| compound | symmetry | system | functional | energy of substitution [eV] |
|---|---|---|---|---|
| Ni2PTe2 | P6_3/mmc | Ni-site Pt (Pt_Ni), sublattice concentration 1/12 | HSE06+D3(BJ) | 0.06 |